Computed values

## TiN in Fm3̄m, ordered Co-for-Ti substitution (1 per 8 Ti sites), neutral Ti7CoN8 cell of symmetry Fm-3m
RPBE results
average cell edge a reduced to the host unit cell: 4.268 Å

## Ru in P6₃/mmc, ordered Rh-for-Ru substitution (1 per 16 Ru sites), neutral Ru15Rh cell of symmetry P-6m2
DFT-r2SCAN results
average cell edge a reduced to the host unit cell: 2.704 Å
average lattice parameter c referred to the host unit cell: 4.264 Å

## W in Im3̄m, ordered Mo-for-W substitution (1 per 16 W sites), neutral W15Mo cell of symmetry Pm-3m
RPBE results
average cell edge a reduced to the host unit cell: 3.194 Å